Simulation summary

r2SCAN+rVV10 run on (102̄) Sn₄Si₂TeSe₂S₅ surface (P1, triclinic) finished: surface energy σ = 0.34 J/m^2